Relaxed structures from a DFT study of atomic H adsorbed on Al/Rh-terminated RhAl(110) precovered with 5.9 Cl per nm²

They can include metastable forms and reference structures, such as a clean host or a free molecule. Learned potentials proposed many of the starting structures, and made any amorphous part.

A slab (Al32Cl6HRh32), relaxed in rev-vdW-DF2 with the first 32 atoms held:
71
Lattice="10.3569 0 0 -3.4523 9.7646 0 0 0 22.5" pbc="T T F"
Rh 0.863 1.221 6
Al 3.452 1.221 6
Rh 6.042 1.221 6
Al 8.631 1.221 6
Al 0 3.662 6
Rh 2.589 3.662 6
Al 5.178 3.662 6
Rh 7.768 3.662 6
Rh -0.863 6.103 6
Al 1.726 6.103 6
Rh 4.315 6.103 6
Al 6.905 6.103 6
Al -1.726 8.544 6
Rh 0.863 8.544 6
Al 3.452 8.544 6
Rh 6.042 8.544 6
Al 0 0 8.114
Rh 2.589 0 8.114
Al 5.178 0 8.114
Rh 7.768 0 8.114
Rh -0.863 2.441 8.114
Al 1.726 2.441 8.114
Rh 4.315 2.441 8.114
Al 6.905 2.441 8.114
Al -1.726 4.882 8.114
Rh 0.863 4.882 8.114
Al 3.452 4.882 8.114
Rh 6.042 4.882 8.114
Rh -2.589 7.324 8.114
Al 0 7.324 8.114
Rh 2.589 7.324 8.114
Al 5.179 7.324 8.114
Rh 0.856 1.229 10.195
Al 3.445 1.222 10.242
Rh 6.009 1.223 10.19
Al 8.627 1.223 10.192
Rh 2.589 3.648 10.214
Al -0.007 3.663 10.227
Al 5.168 3.669 10.246
Rh 7.754 3.692 10.19
Rh -0.86 6.107 10.22
Al 1.712 6.113 10.24
Rh 4.328 6.108 10.214
Al 6.901 6.109 10.242
Al -1.728 8.545 10.215
Rh 0.86 8.54 10.22
Rh 6.031 8.548 10.195
Al 3.449 8.551 10.227
Rh 2.493 0.051 12.206
Rh 7.708 0.09 12.182
Rh 9.39 2.467 12.182
Rh 7.688 7.397 12.207
Rh 4.253 2.487 12.314
Al 6.862 2.472 12.277
Rh 0.764 4.898 12.251
Rh 5.977 4.925 12.314
Al 3.353 4.953 12.285
Rh 2.541 7.412 12.251
Al 10.34 0.012 12.412
Al 5.159 0.016 12.484
Al 1.69 2.441 12.486
Al 8.609 4.896 12.484
Al 0.029 7.303 12.478
Al 5.167 7.358 12.487
H 4.661 4.027 13.223
Cl 9.293 0.752 14.308
Cl -1.068 8.078 14.326
Cl 4.811 1.135 14.446
Cl 1.344 3.682 14.407
Cl 7.438 4.847 14.446
Cl 3.881 7.269 14.407

A slab (Al32Cl6HRh32), relaxed in rev-vdW-DF2 with the first 32 atoms held:
71
Lattice="10.3569 0 0 -3.4523 9.7646 0 0 0 22.5" pbc="T T F"
Rh 0.863 1.221 6
Al 3.452 1.221 6
Rh 6.042 1.221 6
Al 8.631 1.221 6
Al 0 3.662 6
Rh 2.589 3.662 6
Al 5.178 3.662 6
Rh 7.768 3.662 6
Rh -0.863 6.103 6
Al 1.726 6.103 6
Rh 4.315 6.103 6
Al 6.905 6.103 6
Al -1.726 8.544 6
Rh 0.863 8.544 6
Al 3.452 8.544 6
Rh 6.042 8.544 6
Al 0 0 8.114
Rh 2.589 0 8.114
Al 5.178 0 8.114
Rh 7.768 0 8.114
Rh -0.863 2.441 8.114
Al 1.726 2.441 8.114
Rh 4.315 2.441 8.114
Al 6.905 2.441 8.114
Al -1.726 4.882 8.114
Rh 0.863 4.882 8.114
Al 3.452 4.882 8.114
Rh 6.042 4.882 8.114
Rh -2.589 7.324 8.114
Al 0 7.324 8.114
Rh 2.589 7.324 8.114
Al 5.179 7.324 8.114
Rh 0.861 1.232 10.205
Al 3.443 1.219 10.234
Rh 6.034 1.217 10.212
Al 8.632 1.237 10.223
Al 0 3.671 10.244
Rh 2.584 3.663 10.225
Rh 7.757 3.681 10.204
Rh -0.859 6.093 10.194
Al 1.717 6.102 10.219
Rh 4.281 6.107 10.216
Al 6.889 6.105 10.214
Al -1.727 8.543 10.197
Rh 0.852 8.543 10.199
Al 3.453 8.568 10.214
Rh 6.028 8.55 10.194
Al 5.163 3.676 10.253
Rh 7.733 7.346 12.146
Rh 2.491 0.001 12.203
Rh 7.709 0.086 12.213
Rh 4.21 2.478 12.242
Rh 9.401 2.523 12.228
Rh 0.803 4.994 12.238
Rh 2.608 7.419 12.228
Rh 5.972 4.992 12.264
Al 10.322 0.028 12.396
Al 6.856 2.488 12.36
Al -0.001 7.335 12.444
Al 5.152 7.382 12.428
Al 5.153 0.043 12.489
Al 1.688 2.438 12.484
Al -1.729 4.905 12.508
Al 3.466 4.868 12.518
H 2.184 8.298 13.573
Cl 5.533 9.018 14.295
Cl 5.027 1.443 14.392
Cl 0.37 2.208 14.378
Cl 7.335 5.001 14.42
Cl 2.204 5.137 14.396
Cl -0.744 8.362 14.353

A slab (Al32Cl6HRh32), relaxed in rev-vdW-DF2 with the first 32 atoms held:
71
Lattice="10.3569 0 0 -3.4523 9.7646 0 0 0 22.5" pbc="T T F"
Rh 0.863 1.221 6
Al 3.452 1.221 6
Rh 6.042 1.221 6
Al 8.631 1.221 6
Al 0 3.662 6
Rh 2.589 3.662 6
Al 5.178 3.662 6
Rh 7.768 3.662 6
Rh -0.863 6.103 6
Al 1.726 6.103 6
Rh 4.315 6.103 6
Al 6.905 6.103 6
Al -1.726 8.544 6
Rh 0.863 8.544 6
Al 3.452 8.544 6
Rh 6.042 8.544 6
Al 0 0 8.114
Rh 2.589 0 8.114
Al 5.178 0 8.114
Rh 7.768 0 8.114
Rh -0.863 2.441 8.114
Al 1.726 2.441 8.114
Rh 4.315 2.441 8.114
Al 6.905 2.441 8.114
Al -1.726 4.882 8.114
Rh 0.863 4.882 8.114
Al 3.452 4.882 8.114
Rh 6.042 4.882 8.114
Rh -2.589 7.324 8.114
Al 0 7.324 8.114
Rh 2.589 7.324 8.114
Al 5.179 7.324 8.114
Rh 0.844 1.221 10.179
Al 3.441 1.226 10.211
Rh 6.022 1.223 10.176
Al 8.623 1.219 10.212
Rh 2.556 3.704 10.242
Al 5.163 3.672 10.239
Rh 7.773 3.674 10.204
Rh -0.844 6.092 10.246
Rh 4.317 6.107 10.217
Al 6.91 6.11 10.236
Al -1.73 8.543 10.204
Rh 0.855 8.544 10.198
Al 3.449 8.547 10.204
Rh 6.034 8.541 10.197
Al -0.017 3.663 10.253
Al 1.731 6.12 10.25
Rh 2.506 0.044 12.178
Rh 7.687 0.044 12.174
Rh 9.394 2.447 12.236
Rh 4.222 2.454 12.219
Rh 5.98 4.951 12.245
Rh 2.538 7.431 12.224
Rh 7.712 7.426 12.21
Al 1.671 2.434 12.325
Al 6.845 2.454 12.318
Al 5.138 0.038 12.45
Rh 0.793 4.934 12.352
Al 0.04 7.37 12.429
Al 10.31 0.024 12.456
Al 8.566 4.847 12.484
Al 3.481 4.899 12.468
Al 5.201 7.335 12.458
H -0.26 5.458 13.489
Cl -1.14 8.018 14.291
Cl 4.034 7.965 14.328
Cl -0.375 1.22 14.407
Cl 4.884 1.267 14.396
Cl 2.271 4.573 14.401
Cl 7.277 4.725 14.42

A slab (Al32Cl6HRh32), relaxed in rev-vdW-DF2 with the first 32 atoms held:
71
Lattice="10.3569 0 0 -3.4523 9.7646 0 0 0 22.5" pbc="T T F"
Rh 0.863 1.221 6
Al 3.452 1.221 6
Rh 6.042 1.221 6
Al 8.631 1.221 6
Al 0 3.662 6
Rh 2.589 3.662 6
Al 5.178 3.662 6
Rh 7.768 3.662 6
Rh -0.863 6.103 6
Al 1.726 6.103 6
Rh 4.315 6.103 6
Al 6.905 6.103 6
Al -1.726 8.544 6
Rh 0.863 8.544 6
Al 3.452 8.544 6
Rh 6.042 8.544 6
Al 0 0 8.114
Rh 2.589 0 8.114
Al 5.178 0 8.114
Rh 7.768 0 8.114
Rh -0.863 2.441 8.114
Al 1.726 2.441 8.114
Rh 4.315 2.441 8.114
Al 6.905 2.441 8.114
Al -1.726 4.882 8.114
Rh 0.863 4.882 8.114
Al 3.452 4.882 8.114
Rh 6.042 4.882 8.114
Rh -2.589 7.324 8.114
Al 0 7.324 8.114
Rh 2.589 7.324 8.114
Al 5.179 7.324 8.114
Rh 0.878 1.215 10.223
Al 3.451 1.236 10.228
Rh 6.057 1.224 10.201
Al 8.63 1.211 10.203
Al -0.014 3.654 10.235
Rh 2.588 3.662 10.203
Al 5.194 3.672 10.227
Rh 7.772 3.661 10.193
Rh -0.868 6.1 10.197
Al 1.723 6.096 10.244
Rh 4.291 6.117 10.237
Al 6.905 6.108 10.199
Al -1.713 8.542 10.241
Rh 0.87 8.538 10.199
Al 3.44 8.54 10.25
Rh 6.033 8.551 10.206
Rh 9.421 2.389 12.2
Rh 4.307 2.514 12.218
Rh 0.882 4.819 12.223
Rh 6.101 4.914 12.192
Rh -2.562 7.266 12.214
Rh 2.689 0.001 12.273
Al 5.173 0.037 12.318
Rh 7.727 0 12.276
Al -0.055 7.327 12.387
Rh 2.489 7.335 12.358
Al 5.145 7.355 12.36
Al -3.375 9.695 12.354
Al 1.713 2.457 12.469
Al 6.896 2.466 12.475
Al -1.705 4.847 12.489
Al 3.464 4.863 12.472
H 3.082 8.862 13.262
Cl 9.318 0.658 14.244
Cl 6.305 6.782 14.274
Cl 2.191 1.29 14.402
Cl 5.691 2.415 14.429
Cl -0.509 4.983 14.449
Cl 3.027 5.94 14.441

A slab (Al32Cl6HRh32), relaxed in rev-vdW-DF2 with the first 32 atoms held:
71
Lattice="10.3569 0 0 -3.4523 9.7646 0 0 0 22.5" pbc="T T F"
Rh 0.863 1.221 6
Al 3.452 1.221 6
Rh 6.042 1.221 6
Al 8.631 1.221 6
Al 0 3.662 6
Rh 2.589 3.662 6
Al 5.178 3.662 6
Rh 7.768 3.662 6
Rh -0.863 6.103 6
Al 1.726 6.103 6
Rh 4.315 6.103 6
Al 6.905 6.103 6
Al -1.726 8.544 6
Rh 0.863 8.544 6
Al 3.452 8.544 6
Rh 6.042 8.544 6
Al 0 0 8.114
Rh 2.589 0 8.114
Al 5.178 0 8.114
Rh 7.768 0 8.114
Rh -0.863 2.441 8.114
Al 1.726 2.441 8.114
Rh 4.315 2.441 8.114
Al 6.905 2.441 8.114
Al -1.726 4.882 8.114
Rh 0.863 4.882 8.114
Al 3.452 4.882 8.114
Rh 6.042 4.882 8.114
Rh -2.589 7.324 8.114
Al 0 7.324 8.114
Rh 2.589 7.324 8.114
Al 5.179 7.324 8.114
Rh 0.842 1.22 10.178
Al 3.458 1.222 10.21
Rh 6.039 1.204 10.213
Al 8.635 1.214 10.226
Al -0.01 3.675 10.211
Rh 2.613 3.656 10.184
Rh 7.747 3.679 10.21
Rh -0.864 6.102 10.201
Al 1.728 6.11 10.197
Rh 4.315 6.099 10.229
Al 6.895 6.112 10.232
Al -1.722 8.548 10.239
Rh 6.039 8.546 10.223
Rh 0.859 8.552 10.218
Al 5.177 3.66 10.252
Al 3.451 8.54 10.259
Rh 2.532 0.118 12.213
Rh -0.801 2.443 12.214
Rh 0.848 4.927 12.171
Rh 2.504 7.309 12.234
Rh 7.741 7.359 12.208
Rh 7.739 0.085 12.274
Al 6.924 2.44 12.319
Al 1.693 2.488 12.317
Rh 4.253 2.458 12.301
Rh 6.078 4.861 12.308
Al 3.463 4.843 12.401
Al -0.029 7.355 12.445
Al 5.112 7.369 12.426
Al 0.016 0.002 12.528
Al -1.719 4.898 12.482
Al 1.792 9.697 12.483
H 5.522 3.42 13.23
Cl 4.076 0.683 14.32
Cl 2.356 5.628 14.279
Cl 8.895 3.626 14.396
Cl 5.677 6.308 14.375
Cl -1.133 7.281 14.434
Cl 5.622 9.759 14.438

A slab (Al32Cl6Rh32), relaxed in rev-vdW-DF2 with the first 32 atoms held:
70
Lattice="10.3569 0 0 -3.4523 9.7646 0 0 0 22.5" pbc="T T F"
Rh 0.863 1.221 6
Al 3.452 1.221 6
Rh 6.042 1.221 6
Al 8.631 1.221 6
Al 0 3.662 6
Rh 2.589 3.662 6
Al 5.178 3.662 6
Rh 7.768 3.662 6
Rh -0.863 6.103 6
Al 1.726 6.103 6
Rh 4.315 6.103 6
Al 6.905 6.103 6
Al -1.726 8.544 6
Rh 0.863 8.544 6
Al 3.452 8.544 6
Rh 6.042 8.544 6
Al 0 0 8.114
Rh 2.589 0 8.114
Al 5.178 0 8.114
Rh 7.768 0 8.114
Rh -0.863 2.441 8.114
Al 1.726 2.441 8.114
Rh 4.315 2.441 8.114
Al 6.905 2.441 8.114
Al -1.726 4.882 8.114
Rh 0.863 4.882 8.114
Al 3.452 4.882 8.114
Rh 6.042 4.882 8.114
Rh -2.589 7.324 8.114
Al 0 7.324 8.114
Rh 2.589 7.324 8.114
Al 5.179 7.324 8.114
Rh 0.857 1.229 10.201
Al 3.44 1.219 10.237
Rh 6.017 1.22 10.184
Al 8.624 1.225 10.195
Al -0.01 3.665 10.234
Rh 2.576 3.66 10.205
Al 5.162 3.674 10.23
Rh 7.76 3.686 10.184
Rh -0.86 6.108 10.222
Rh 4.313 6.116 10.205
Al 6.902 6.115 10.237
Al -1.728 8.546 10.216
Rh 0.86 8.54 10.222
Rh 6.032 8.547 10.201
Al 3.446 8.552 10.234
Al 1.716 6.11 10.258
Rh 2.492 0.038 12.216
Rh 7.702 0.099 12.186
Rh 4.222 2.487 12.235
Rh 9.379 2.47 12.186
Rh 5.967 4.956 12.235
Rh 7.7 7.402 12.216
Al 6.832 2.493 12.298
Rh 0.755 4.901 12.263
Al 3.419 4.906 12.344
Rh 2.535 7.419 12.263
Al 10.335 0.016 12.411
Al 5.153 0.035 12.482
Al 1.693 2.445 12.492
Al 8.589 4.895 12.482
Al 0.032 7.301 12.478
Al 5.164 7.354 12.492
Cl 9.289 0.754 14.308
Cl -1.091 8.094 14.319
Cl 4.927 1.324 14.401
Cl 1.331 3.678 14.416
Cl 7.298 4.675 14.401
Cl 3.881 7.284 14.417
